DFT results

(111)-oriented SnHfO4 surface (P2/c, monoclinic) | r2SCAN | H2 adsorption energy ΔE_ads in the molecular state from r2SCAN -0.21 eV
MoO2 (molybdenum dioxide) (Pnma, orthorhombic), (100) face | r2SCAN | H2 adsorption energy ΔE_ads in the molecular state from r2SCAN -0.25 eV
(100)-oriented Al3ZnCu2PdRh surface (P4/nmm, tetragonal) | r2SCAN | H2 adsorption energy ΔE_ads in the molecular state from r2SCAN -0.17 eV
(010)-oriented SnRhLi surface (Cmcm, orthorhombic) | r2SCAN | H2 adsorption energy ΔE_ads in the molecular state from r2SCAN -0.08 eV
(010)-oriented Au8Cu2Pd5Zr5 surface (P2/c, monoclinic) | r2SCAN | H2 adsorption energy ΔE_ads in the molecular state from r2SCAN -0.35 eV
(100)-oriented VSrBa2O4N surface (P2_1/c, monoclinic) | r2SCAN | H2 adsorption energy ΔE_ads in the molecular state from r2SCAN -0.11 eV
(01-12)-oriented W6TeI10 surface (R32, rhombohedral) | r2SCAN | H2 adsorption energy ΔE_ads in the molecular state from r2SCAN -0.42 eV
(10-11)-oriented Ni2LaH6 surface (P6/mmm, hexagonal) | r2SCAN | H2 adsorption energy ΔE_ads in the molecular state from r2SCAN -0.12 eV
Mg8TiHg7 (P4/mmm), (114) surface | r2SCAN | H2 adsorption energy ΔE_ads in the molecular state from r2SCAN -0.40 eV
(110)-oriented Nb2HfO6 surface (P4_2/mnm, tetragonal) | r2SCAN | H2 adsorption energy ΔE_ads in the molecular state from r2SCAN -0.21 eV
(111)-oriented WRbO3 surface (Fd-3m, cubic) | r2SCAN | H2 adsorption energy ΔE_ads in the molecular state from r2SCAN -0.12 eV
rock-salt ScSe (Fm-3m), (100) surface | r2SCAN | H2 adsorption energy ΔE_ads in the molecular state from r2SCAN -0.13 eV
(0001)-oriented V7RhS14 surface (P-3, trigonal) | r2SCAN | H2 adsorption energy ΔE_ads in the molecular state from r2SCAN -0.41 eV
ruthenarsenite (ruthenium arsenide), (011) face | r2SCAN | H2 adsorption energy ΔE_ads in the molecular state from r2SCAN -0.41 eV
(010)-oriented Sc5Ge2S3 surface (C2/m, monoclinic) | r2SCAN | H2 adsorption energy ΔE_ads in the molecular state from r2SCAN -0.23 eV
(10-12)-oriented PdSrAs surface (P6_3/mmc, hexagonal) | r2SCAN | H2 adsorption energy ΔE_ads in the molecular state from r2SCAN -0.18 eV
(31-2)-oriented GaZn3Ni5As surface (Cm, monoclinic) | r2SCAN | H2 adsorption energy ΔE_ads in the molecular state from r2SCAN -0.17 eV
(010)-oriented W4K4O13 surface (Cmcm, orthorhombic) | r2SCAN | H2 adsorption energy ΔE_ads in the molecular state from r2SCAN -0.05 eV
(101)-oriented PdCaAs surface (Pnma, orthorhombic) | r2SCAN | H2 adsorption energy ΔE_ads in the molecular state from r2SCAN -0.11 eV
(0001)-oriented SnZn4Cu3Ni2 surface (R3m, rhombohedral) | r2SCAN | H2 adsorption energy ΔE_ads in the molecular state from r2SCAN -0.13 eV
chalcopyrite CuInS2 (I-42d), (110) surface | r2SCAN | H2 adsorption energy ΔE_ads in the molecular state from r2SCAN -0.07 eV
(010)-oriented NiCu2SiS4 surface (Fmm2, orthorhombic) | r2SCAN | H2 adsorption energy ΔE_ads in the molecular state from r2SCAN -0.17 eV
(100)-oriented RhSrGe3 surface (I4mm, tetragonal) | r2SCAN | H2 adsorption energy ΔE_ads in the molecular state from r2SCAN -0.37 eV
(100)-oriented cubic tetranickel nitride surface | r2SCAN | H2 adsorption energy ΔE_ads in the molecular state from r2SCAN -0.86 eV